DFT results

## AlTaO4 (C2/m), (001) surface, 6.2 Å film
PBE results
surface energy σ: 0.71 J m⁻²

## α-PbO2-type germanium(IV) oxide (Pbcn, No. 60)
rSCAN results
remark: doubtful: it includes the strain energy of another functional's geometry
formation energy from the elements: -1.79 eV atom⁻¹
experimental value: GeO2 (amorphous): formation enthalpy = -1.8635 eV/atom (298 K)

## Sb2Se2Te (R-3m)
PBE+D3 results
remark: doubtful: the gap is so narrow that the bands may be crossed or inverted
computed bandgap energy: 0.13 eV

## vacancy-ordered double perovskite Rb2WCl6 (Fm-3m), (111) surface, 22.7 Å film
PBEsol results
average nearest-neighbor distance: 2.602 Å
distance between the top and bottom atomic planes of the slab: 19.86 Å
minimum distance between any two atoms: 2.360 Å